{"formula": "Ga₂Sr₂BaSi₂", "case": "(010)-oriented film, about 12 Å thick (on the ordered crystal's own axes), with La for the outermost Ba", "xc": "HSE", "calculated band gap [eV]": 0.0}